crystal & case & theory & bond length from Cu to the ligand's amide N [Å] & min. Cu–water bond length [Å] & maximum Cu–O(water) bond length [Å] \\
\hline
uncharged aqueous species [Cu(H$_{2}$NSO$_{3}$)(H$_{2}$O)$_{3}$] & roughly tetrahedral, singlet, ligand bound by 1 amide N; ligand, in any protonation state: sulfamate & B3LYP-D4/C-PCM with no outer waters & 2.032 & 2.045 & 2.314 \\